{"compound": "B20 CoSi", "space_group": "P213", "system": "neutral N interstitial, 32-atom cell, Si-rich", "method": "AM05", "remark": "doubtful: it includes the strain energy of another functional's geometry", "formation energy [eV]": 2.36}
{"compound": "trigonal Te", "space_group": "P3121", "system": "(10-11) surface, 11.6 Å film", "method": "DFT (PBEsol)", "remark": "doubtful", "mean distance to the nearest neighbour [Å]": 2.798, "shortest distance between two atoms [Å]": 2.645}